Si: the Si(001) surface with 3 N and 2 O added, structure aabd9c | PBEsol | E_rel (start = 0) 0.78 eV